Relaxed structures from a DFT study of the aqueous equilibrium [Ce(H2PO4)(H2O)8]³⁺ + H2PO4⁻ ⇌ [Ce(H2PO4)2(H2O)7]²⁺ + H2O; ligand, in any protonation state: phosphate

They can include metastable forms and fragments. Learned potentials proposed many of the starting structures.

A dissolved species (1 Ce, 18 H, 15 O and 2 P atoms, charge +2, singlet), relaxed in B3LYP-D4 in a continuum of water:
36
pbc="F F F"
Ce -0.358 -0.494 0.296
O 1.033 3.397 -0.505
P -0.36 2.915 -0.737
O -0.781 1.678 0.072
O -0.65 2.583 -2.255
O -1.323 4.121 -0.372
O 1.444 0.037 -0.839
P 2.931 0.443 -0.678
O 3.435 0.062 0.679
O 3.773 -0.224 -1.846
O 3.068 1.952 -1.049
O -1.189 -2.386 1.774
O 1.452 -2.18 0.889
O -2.803 -0.713 -0.185
O -0.994 -0.06 -2.23
O 1.112 0.47 2.057
O -0.479 -2.573 -1.089
O -1.585 0.24 2.405
H -1.885 -0.389 -2.441
H -0.15 -3.373 -0.646
H -1.496 -3.198 1.338
H -1.369 1.16 2.63
H 2.319 -1.738 0.981
H -3.298 0.122 -0.133
H 2.057 0.374 1.778
H 4.025 -1.15 -1.683
H -2.27 3.956 -0.527
H -2.55 0.225 2.294
H 1.036 0.031 2.92
H -0.389 -0.532 -2.827
H -3.263 -1.33 0.409
H 2.255 2.538 -0.823
H 1.275 -2.602 1.746
H -0.819 1.61 -2.403
H -1.854 -2.173 2.448
H -1.352 -2.801 -1.45

A dissolved species (1 Ce, 16 H, 14 O and 2 P atoms, charge +2, singlet), relaxed in B3LYP-D4 in a continuum of water:
33
pbc="F F F"
Ce -0.091 -0.686 0.513
O 0.843 -0.38 -1.455
P 0.921 0.501 -2.721
O 1.729 -0.275 -3.833
O 1.834 1.744 -2.375
O -0.409 0.889 -3.274
O -1.162 1.215 0.194
P -1.018 2.622 -0.431
O -1.724 2.624 -1.829
O -1.945 3.635 0.347
O 0.425 3.038 -0.476
O 0.163 -0.567 2.971
O -2.358 -0.895 1.538
O 2.106 -1.83 0.782
O -1.563 -1.731 -1.151
O 1.615 1.059 0.995
O -0.453 -3.05 1.216
H 2.871 -1.232 0.738
H 1.056 -0.724 3.322
H -2.475 -1.586 2.21
H -1.139 -2.099 -1.943
H -0.292 -3.716 0.526
H 1.335 1.895 0.546
H 2.598 -0.626 -3.567
H -1.634 3.885 1.235
H -2.719 -0.078 1.92
H -1.294 1.968 -2.472
H 1.42 2.332 -1.681
H 0.06 -3.34 1.99
H -2.214 -2.386 -0.851
H -0.437 -1.125 3.493
H 1.725 1.281 1.934
H 2.227 -2.36 1.587

A dissolved species (1 Ce, 14 H, 13 O and 2 P atoms, charge +2, singlet), relaxed in B3LYP-D4 in a continuum of water:
30
pbc="F F F"
Ce 0.445 -0.097 0.472
O 0.358 0.633 -1.616
P -0.607 0.977 -2.768
O -1.21 -0.207 -3.445
O -1.679 1.971 -2.171
O 0.164 1.8 -3.878
O 0.391 -2.228 -0.446
P -1.115 -2.323 -0.739
O -1.649 -1.037 -0.104
O -1.466 -2.438 -2.243
O -1.752 -3.642 -0.176
O 1.347 1.741 1.848
O -1.32 1.756 0.525
O 2.774 0.188 -0.267
O -0.779 -0.471 2.584
O 1.956 -1.328 1.978
H -2.134 1.502 0.993
H 2.291 1.677 2.072
H -0.391 -0.083 3.387
H 2.231 -0.861 2.785
H 3.481 0.218 0.399
H -1.671 1.998 -1.177
H -1.368 -1.552 -2.766
H 0.533 2.654 -3.591
H 1.632 -2.198 2.267
H -1.019 2.581 0.944
H -1.555 -3.847 0.756
H 0.881 1.937 2.678
H 2.951 0.908 -0.894
H -1.719 -0.227 2.592

A dissolved species (1 Ce, 18 H, 15 O and 2 P atoms, charge +2, singlet), relaxed in B3LYP-D4 in a continuum of water:
36
pbc="F F F"
Ce -0.362 -0.488 0.328
O 1.011 3.356 -0.617
P -0.385 2.876 -0.83
O -0.815 1.67 0.02
O -0.679 2.495 -2.336
O -1.338 4.101 -0.502
O 1.416 0.012 -0.86
P 2.911 0.402 -0.735
O 3.438 0.025 0.615
O 3.722 -0.282 -1.915
O 3.054 1.907 -1.116
O -1.185 -2.37 1.824
O 1.481 -2.091 1.015
O -2.813 -0.724 -0.107
O -1.043 -0.146 -2.199
O 1.13 0.631 2.002
O -0.401 -2.605 -1.012
O -1.537 0.281 2.435
H -1.937 -0.476 -2.392
H -1.264 -2.87 -1.372
H -1.454 -3.194 1.386
H -1.379 1.224 2.606
H 2.34 -1.62 1.033
H -3.28 -1.275 0.543
H 2.072 0.501 1.734
H 3.976 -1.206 -1.746
H -2.287 3.936 -0.641
H -2.503 0.189 2.383
H 1.053 0.248 2.891
H -0.445 -0.64 -2.785
H -3.296 0.119 -0.137
H 2.237 2.495 -0.909
H 1.345 -2.441 1.91
H -0.859 1.52 -2.449
H -1.874 -2.178 2.48
H -0.05 -3.383 -0.548

A dissolved species (1 Ce, 16 H, 14 O and 2 P atoms, charge +2, singlet), relaxed in B3LYP-D4 in a continuum of water:
33
pbc="F F F"
Ce 0.026 0.587 0.567
O -1.071 -1.332 0.445
P -1.105 -2.711 -0.239
O -1.811 -2.73 -1.552
O 0.393 -3.218 -0.31
O -1.827 -3.757 0.704
O -0.666 0.784 -1.494
P -0.525 0.236 -2.939
O -1.709 -0.75 -3.21
O -0.909 1.393 -3.952
O 0.838 -0.331 -3.172
O -1.785 0.66 2.231
O -1.009 2.83 0.409
O 1.651 -0.856 -0.723
O 1.196 -0.902 2.156
O 0.87 1.958 2.484
O 1.865 2.02 -0.289
H 1.316 -1.815 1.846
H 1.923 2.911 0.096
H -1.937 -0.154 2.74
H 1.523 -0.682 -1.704
H -1.772 2.907 -0.188
H 1.806 2.213 2.423
H -1.758 -1.539 -2.567
H -1.439 -3.862 1.591
H 2.762 1.649 -0.249
H -1.801 1.393 2.87
H 0.759 1.558 3.363
H -0.224 2.075 -4.069
H 2.591 -0.728 -0.517
H -1.264 3.268 1.238
H 1.029 -2.469 -0.475
H 2.063 -0.608 2.483

A dissolved species (1 Ce, 16 H, 14 O and 2 P atoms, charge +2, singlet), relaxed in B3LYP-D4 in a continuum of water:
33
pbc="F F F"
Ce -0.635 -0.453 -0.259
O -0.676 1.306 3.144
P 0.146 2.133 2.08
O -0.167 1.539 0.704
O 1.604 2.218 2.412
O -0.407 3.618 2.17
O 3.253 0.521 1.61
P 2.943 -0.239 0.307
O 1.574 -0.874 0.269
O 3.131 0.692 -0.936
O 4.11 -1.289 0.283
O 0.732 1.077 -1.959
O -0.255 -2.92 -0.021
O -2.23 1.064 -1.411
O -0.551 -1.47 -2.561
O -2.803 -1.695 -0.62
O -1.413 -0.733 1.697
H -3.512 -1.468 0.004
H -1.068 -1.013 -3.246
H -2.065 2.014 -1.285
H -1.038 -3.439 0.226
H -1.604 -1.613 2.061
H 0.46 2.008 -1.884
H 2.553 1.234 1.938
H -1.369 3.711 2.057
H -3.194 -1.622 -1.506
H 0.634 0.845 -2.898
H 2.271 0.9 -1.415
H 0.44 -3.159 0.614
H -1.034 0.451 2.742
H -0.807 -2.405 -2.612
H -3.169 0.926 -1.203
H 4.148 -1.864 -0.502

A dissolved species (1 Ce, 14 H, 13 O and 2 P atoms, charge +2, singlet), relaxed in B3LYP-D4 in a continuum of water:
30
pbc="F F F"
Ce 0.122 0.047 0.684
O -0.528 0.998 -1.234
P -0.522 0.855 -2.756
O -1.363 -0.235 -3.323
O -0.992 2.213 -3.416
O 1.032 0.686 -3.08
O 0.19 -1.909 -0.596
P -1.3 -2.272 -0.535
O -1.855 -1.206 0.415
O -1.97 -2.299 -1.932
O -1.579 -3.736 -0.043
O 1.425 1.707 1.98
O -1.485 1.815 1.278
O 2.237 0.289 -0.557
O -0.674 -0.464 2.962
O 1.781 -1.369 1.868
H -1.531 2.567 0.665
H 2.243 1.385 2.396
H -0.321 0.082 3.685
H 2.629 -1.468 1.403
H 2.825 1.001 -0.255
H -0.492 3.006 -3.148
H -1.755 -1.485 -2.52
H 1.264 0.468 -4
H 2.004 -1.096 2.774
H -1.447 2.192 2.173
H -1.315 -3.931 0.875
H 0.939 2.186 2.672
H 2.08 0.443 -1.513
H -1.64 -0.472 3.076

A dissolved species with 12 outer waters (1 Ce, 40 H, 26 O and 2 P atoms, charge +2, singlet), relaxed in B3LYP-D4 in a continuum of water:
69
pbc="F F F"
Ce 0.875 0.163 -1.411
O 2.833 -0.187 -2.401
P 3.961 0.441 -3.241
O 5.011 -0.687 -3.599
O 4.771 1.43 -2.307
O 3.509 1.095 -4.503
O 0.902 2.077 -2.475
P 1.782 3.337 -2.683
O 2.223 3.387 -4.194
O 0.871 4.597 -2.537
O 2.966 3.329 -1.753
O -0.551 1.605 0.189
O -1.381 0.094 -2.149
O 0.563 -1.209 0.528
O 0.535 -2.002 -2.375
O 2.412 1.343 0.057
O -2.247 -1.228 0.203
H 0.931 -1.05 1.444
H -0.112 1.683 1.069
H -1.862 -0.405 -1.452
H 1.015 -2.686 -1.831
H -2.562 -2.111 -0.041
H 2.709 2.159 -0.416
H 5.321 -1.232 -2.854
H 0.086 4.462 -1.897
H -1.887 0.965 -2.255
H 2.756 2.566 -4.437
H 4.216 2.222 -2.045
H -2.472 -1.139 1.167
H -0.397 -2.363 -2.424
H -1.411 1.182 0.348
H 2.017 1.624 0.916
H -0.41 -1.36 0.596
O -1.79 -3.297 -2.346
H -2.619 -2.798 -2.292
H -1.681 -3.729 -1.465
O -1.014 -3.339 2.555
H -1.611 -2.574 2.711
H -0.123 -2.956 2.578
O -4.15 0.963 -0.174
H -4.126 1.411 0.686
H -3.567 0.184 -0.065
O 0.031 -1.237 5.043
H -0.541 -2.006 4.889
H -0.523 -0.459 4.807
O 1.024 1.726 2.425
H 1.425 2.419 2.973
H 1.384 0.854 2.735
O -2.872 2.246 -2.258
H -3.414 1.919 -1.5
H -2.357 2.995 -1.894
O -1.103 4.054 -0.969
H -1.399 4.72 -0.328
H -0.854 3.253 -0.446
O -1.16 -4.497 0.063
H -1.443 -5.413 0.201
H -1.183 -4.072 0.959
O 1.481 -3.733 -0.526
H 0.618 -4.18 -0.373
H 1.418 -2.953 0.059
O 1.634 -0.827 2.928
H 1.105 -1.088 3.732
H 2.524 -1.193 3.044
O -2.676 -1.095 2.834
H -3.578 -1.134 3.186
H -2.248 -0.303 3.245
O -1.289 0.968 3.945
H -0.578 1.362 3.395
H -1.718 1.706 4.404

A dissolved species with 12 outer waters (1 Ce, 40 H, 26 O and 2 P atoms, charge +2, singlet), relaxed in B3LYP-D4 in a continuum of water:
69
pbc="F F F"
Ce -0.532 0.091 -0.247
O 0.329 0.733 -2.161
P 0.734 1.772 -3.225
O 1.756 1.078 -4.19
O 1.588 2.899 -2.507
O -0.433 2.353 -3.958
O -1.635 2.013 -0.34
P -1.503 3.48 -0.806
O -2.059 3.611 -2.275
O -2.516 4.356 -0.004
O -0.072 3.947 -0.7
O -0.251 -0.143 2.209
O -2.828 -0.304 0.691
O 1.69 -1.056 -0.249
O -2.1 -0.594 -2.024
O 1.128 1.748 0.412
O -0.747 -2.355 -0.009
H 2.454 -0.773 0.33
H 0.615 0.204 2.557
H -3.05 -1.223 0.91
H -1.668 -0.676 -2.889
H -0.725 -2.638 0.936
H 0.828 2.662 0.199
H 2.367 0.437 -3.683
H -2.517 4.197 1.014
H -2.927 0.216 1.525
H -1.486 3.159 -2.971
H 1.044 3.403 -1.833
H -1.594 -2.701 -0.401
H -2.551 -1.464 -1.839
H -0.344 -1.083 2.506
H 1.466 1.717 1.342
H 1.574 -2.009 -0.106
O -3.062 -2.937 -1.21
H -3.827 -2.889 -0.587
H -3.218 -3.704 -1.813
O 2.814 2.446 5.02
H 3.619 2.973 4.889
H 3.01 1.893 5.793
O -3.4 -5.034 -2.939
H -3.505 -5.895 -2.504
H -4.19 -4.945 -3.495
O -2.534 1.234 2.924
H -1.64 0.82 2.884
H -2.91 0.972 3.779
O -5.108 -2.725 0.606
H -5.378 -1.804 0.753
H -4.879 -3.056 1.489
O 3.817 -0.23 1.149
H 4.446 -0.93 1.383
H 4.25 0.298 0.424
O 4.695 1.149 -0.998
H 4.253 0.598 -1.687
H 5.641 1.106 -1.204
O 2.059 1.025 2.806
H 2.367 1.521 3.602
H 2.837 0.588 2.39
O -0.607 -2.792 2.697
H -1.401 -3.06 3.187
H 0.118 -3.323 3.064
O -2.553 3.933 2.516
H -2.511 2.959 2.693
H -1.77 4.309 2.948
O 4.387 -2.634 -3.801
H 3.761 -3.317 -4.091
H 4.993 -3.098 -3.201
O 3.187 -0.466 -2.675
H 3.606 -1.278 -3.056
H 2.599 -0.767 -1.949

A dissolved species with 12 outer waters (1 Ce, 42 H, 27 O and 2 P atoms, charge +2, singlet), relaxed in B3LYP-D4 in a continuum of water:
72
pbc="F F F"
Ce 0.496 0.463 0.352
O 2.771 3.838 -1.249
P 1.315 3.515 -1.322
O 0.788 2.578 -0.222
O 0.956 2.837 -2.711
O 0.463 4.841 -1.235
O 2.3 0.357 -0.951
P 3.839 0.435 -0.842
O 4.434 -0.61 0.039
O 4.426 0.375 -2.294
O 4.185 1.865 -0.233
O -0.651 -1.024 2.131
O 2 -1.551 0.936
O -1.852 1.162 0.082
O -0.201 0.61 -2.151
O 2.277 1.29 1.845
O -0.537 -1.72 -0.543
O -0.318 1.807 2.32
H -1.167 0.493 -2.327
H 0.159 -2.199 -1.06
H -0.898 -1.798 1.597
H -1.28 1.808 2.546
H 2.947 -1.297 0.819
H -2.443 1.296 0.863
H 3.035 1.684 1.374
H 3.8 0.707 -3.042
H -0.513 4.624 -1.092
H 0.17 1.619 3.136
H 2.651 0.722 2.579
H 0.275 -0.072 -2.7
H -2.387 0.836 -0.688
H 3.699 2.643 -0.659
H 1.906 -1.925 1.842
H 0.411 1.989 -2.585
H -1.472 -0.804 2.634
H -1.27 -1.552 -1.156
O -2.889 0.343 -2.235
H -3.44 0.966 -2.732
H -3.387 -0.519 -2.207
O 3.248 -0.185 3.83
H 3.179 0.277 4.679
H 2.617 -0.94 3.889
O -1.991 3.986 -0.76
H -1.881 3.049 -0.494
H -2.57 3.96 -1.538
O 2.79 1.085 -4.122
H 2.205 0.295 -4.061
H 2.258 1.811 -3.738
O -3.008 1.662 2.448
H -3.671 2.329 2.678
H -3.246 0.824 2.912
O -3.635 -1.871 0.796
H -3.057 -2.675 0.814
H -3.025 -1.149 0.569
O 1.411 -2.187 3.54
H 1.252 -3.048 3.955
H 0.534 -1.827 3.279
O 1.214 -1.139 -3.614
H 0.746 -1.631 -4.306
H 1.499 -1.807 -2.949
O 1.701 -2.873 -1.516
H 2.011 -2.599 -0.626
H 1.787 -3.837 -1.554
O -3.137 -0.853 3.323
H -3.527 -1.364 2.576
H -3.384 -1.31 4.141
O -1.936 -4.031 0.608
H -1.513 -4.352 1.42
H -1.255 -3.49 0.167
O -4.251 -1.957 -1.935
H -4.142 -2.043 -0.96
H -3.823 -2.742 -2.309

A dissolved species with 12 outer waters (1 Ce, 42 H, 27 O and 2 P atoms, charge +2, singlet), relaxed in B3LYP-D4 in a continuum of water:
72
pbc="F F F"
Ce 0.389 -0.414 0.243
O 1.734 3.576 -0.043
P 0.397 3.083 -0.525
O -0.08 1.77 0.114
O 0.412 2.835 -2.095
O -0.674 4.194 -0.279
O 2.283 0.352 -0.568
P 3.74 0.737 -0.231
O 4.102 0.283 1.154
O 4.668 0.112 -1.34
O 3.91 2.282 -0.443
O -0.458 -2.466 1.471
O 2.283 -1.951 1.166
O -1.818 -0.877 -0.72
O 0.19 0.263 -2.322
O 1.57 0.57 2.332
O 0.948 -2.346 -1.26
O -1.189 0.119 2.069
H -0.667 0.057 -2.725
H 0.948 -3.197 -0.76
H -0.074 -3.308 1.132
H -1.154 1.049 2.414
H 3.092 -1.399 1.194
H -2.373 -0.053 -0.851
H 2.533 0.523 2.127
H 4.303 -0.755 -1.708
H -1.583 3.881 0.112
H -2.151 -0.054 1.951
H 1.418 -0.11 3.028
H 0.886 -0.063 -2.968
H -2.365 -1.498 -0.174
H 3.052 2.82 -0.28
H 2.075 -2.114 2.11
H 0.375 1.841 -2.292
H -1.438 -2.569 1.419
H 0.255 -2.457 -1.965
O 0.749 -4.608 0.271
H 0.231 -5.358 -0.059
H 1.544 -4.992 0.674
O -1.305 2.668 2.976
H -0.385 3.038 2.931
H -1.592 2.774 3.896
O 2.064 -0.426 -4.065
H 1.724 -0.907 -4.834
H 2.665 -1.057 -3.608
O 3.482 -2.014 -2.32
H 3.926 -2.862 -2.469
H 2.624 -2.213 -1.873
O -2.337 2.881 -3.029
H -2.365 2.486 -3.914
H -1.386 2.991 -2.831
O -3.141 -2.487 0.998
H -3.756 -3.196 0.757
H -3.665 -1.764 1.413
O -1.21 -2.611 -2.863
H -1.186 -2.163 -3.723
H -1.636 -1.973 -2.253
O 1.341 3.311 2.788
H 1.487 2.34 2.757
H 1.555 3.589 1.873
O 1.082 -1.786 3.692
H 1.045 -2.207 4.563
H 0.312 -2.115 3.182
O -3.277 1.331 -1.015
H -2.963 1.861 -1.796
H -4.208 1.13 -1.195
O -3.96 -0.087 1.917
H -4.428 0.152 2.733
H -4.285 0.529 1.241
O -2.824 3.382 0.795
H -3.052 2.578 0.272
H -2.407 3.068 1.631
